DFT results

formula & space group & system & expt. & theory & remark & result \\
\hline
dhcp Al(0001) & - & 11.7 Å thin film & Al (Fm-3m): mean surface energy 0.98 J/m² (solid-vapor surface) & DFT-PBEsol & doubtful: it includes the strain energy of another functional's geometry & surface energy σ 1.05 J m⁻² \\
ZrTiAl2Sb2 & F222 & neutral Zr vacancy, 36-atom cell, from the pure elements & - & DFT-r2SCAN & doubtful: it includes the strain energy of another functional's geometry & formation energy 3.12 eV \\
Ag$_3$NbSTe$_3$ & R3m & - & - & PET-OMAD-S (machine-learned potential) & - & B$_0$ 25 GPa \\
TiW$_2$(001) & Fmmm & 20.0 Å thin film & - & DFT (LDA) & - & density of electronic states g(E) within roughly 0.2 eV on either side of the Fermi level 1.002 states/eV per atom \\
CaLi$_2$O$_4$Si(100) & I$\bar{4}$2m & 10.0 Å thin film & - & MACE-MPA-0 (machine-learned potential) & - & surface energy σ 1.00 J m⁻² \\
AlN & P-6m2 & sheet, 4 layers & AlN (P63mc): electron affinity 1.9 eV & rVV10 & doubtful & conduction band minimum below the vacuum level 3.46 eV \\
nickeline (NiAs) & P63/mmc & (11-20) surface, 9.1 Å film & - & DFT-r2SCAN & - & density of electronic states g(E) within roughly 0.4 eV on either side of the Fermi level 0.515 states/eV per atom \\
C$_2$Hf$_3$N(100) & C2/m & 6.8 Å thin film & - & DFT-PBEsol & - & theoretical electronic band gap 0.00 eV \\
ordered VSe$_{0.5}$S$_{0.5}$(100) & Pmmn & 9.6 Å thin film & - & DFT-PBEsol & - & surface energy σ 1.17 J m⁻² \\
AlCu$_3$(100) & Pmmn & 6.4 Å thin film & - & DFT-PBE & - & density of electronic states g(E) within roughly 0.2 eV on either side of the Fermi level 0.442 states/eV per atom \\
KLa$_2$RbTe$_4$ & C2/m & - & - & PET-OMat-S (machine-learned potential) & - & volume 40.8 Å³ per atom \\
w-BN & - & V$_{N}$ (q = 0) center, 36 atoms per supercell & - & DFT-PBEsol & - & mean radial displacement of the defect's first coordination shell (positive outward) 0.033 Å; largest displacement of a host atom 0.091 Å \\
W3MoS4Te4 & P3m1 & - & - & PBE+D3(BJ) & - & unit-cell parameter a 3.318 Å; unit-cell edge length c 25.63 Å \\
O$_6$Pb$_2$SnTi & R3m & V$_{Pb}$ (q = 0) center (site 2 of 2), relative to the pure elements, supercell of 30 atoms & - & revPBE & - & formation energy 4.54 eV \\
Cd$_2$HgS$_4$Zn & Amm2 & - & - & DFT-PBEsol & - & volume 23.5 Å³ per atom \\
ordered Hf$_{0.5}$Ti$_{0.5}$C(11$\bar{2}$0) & R$\bar{3}$m & 6.4 Å thin film & - & DFT-PBE & - & WF 3.40 eV \\
AlIn$_3$N$_7$Sc$_3$ & Cm & V$_{Sc}$ (q = 0) center (site 2 of 3), relative to the pure elements, supercell of 28 atoms & - & DFT-PBE & doubtful: it includes the strain energy of another functional's geometry & formation energy 8.77 eV \\
N$_6$NbTi$_5$ & P$\bar{3}$m1 & - & - & PET-OMat-S (machine-learned potential) & - & formation enthalpy -1.64 eV/atom \\
IrPd$_3$(010) & P2$_1$/m & 3.9 Å thin film & - & DFT-PBEsol & - & WF 5.30 eV \\
PbSeSn$_4$Te$_4$(110) & I4mm & 12.8 Å thin film & - & DFT-r2SCAN & - & ionization potential (IP) 4.30 eV \\
Li & Im$\bar{3}$m & Ag$_{Li}$ center, on 1 of 54 sublattice sites & - & DFT (LDA) & - & density of electronic states g(E) within roughly 0.4 eV on either side of the Fermi level 0.490 states/eV per atom \\
ordered Ge$_{0.75}$Si$_{0.25}$(11$\bar{2}$0) & P3m1 & H-terminated 6.0 Å slab & - & MACE-MPA-0 (machine-learned potential) & - & surface formation energy with respect to the bulk and H$_2$ molecules 0.261 J m⁻² \\
GeSiSn(100) & C2/m & H-terminated 18.6 Å slab & - & HSEsol & - & theoretical lowest direct bandgap 1.167 eV \\
ordered Ga$_{0.5}$Al$_{1.5}$O$_3$ & R$\bar{3}$ & - & - & PET-MAD-S 1.6 (machine-learned potential) & - & volume 9.3 Å³ per atom \\